Task: estimate the DFT-HSE06 result for YRbTe2O8 (space group No. 15).
Answer: computed minimum direct band gap 3.91 eV, computed band gap including spin-orbit coupling 3.90 eV and computed direct gap E_g,dir with spin-orbit coupling included 3.91 eV

Q: What does DFT-r2SCAN give for Ti2V4As3N3 (space group C2/c)?
A: The closest V–N contact distance is 2.07 Å, the closest Ti–N contact distance is 2.10 Å and the closest V–As contact distance is 2.56 Å.

Task: estimate the DFT-r2SCAN result for Ga6Co6Zr (space group No. 71).
Answer: elastic constant C44 69.8 GPa, elastic constant C55 88.4 GPa and elastic constant C66 76.0 GPa

Q: What does r2SCAN shifted to the HSE06 gap give for KYC2N4 (space group No. 60)?
A: The long-wavelength refractive index is 1.85, the high-frequency dielectric constant is 3.42, the refractive index at 589 nm is 1.90, the zero-frequency electronic birefringence Δn(0) is 0.504, the double refraction for 589 nm light is 0.556 and the Abbe value is 25.

Q: What does r2SCAN+rVV10 give for Hg2TeI (space group No. 46)?
A: The reflectance trough wavelength is 610 nm and the reflectivity at the dip wavelength is 32 %.

Task: estimate the DFT-HSE06 result for Cd2Li2CsF7 (space group No. 44).
Answer: computed minimum direct band gap 6.94 eV and computed band gap including spin-orbit coupling 5.61 eV

Task: estimate the r2SCAN+rVV10 result for ScY2Na3Te6 (space group No. 12).
Answer: energy separation between the two highest valence bands 0.00 eV

Q: What does DFT-r2SCAN give for Rb3AgZn2F9 (space group P-3m1)?
A: The formation energy from the elements is -2.55 eV per atom.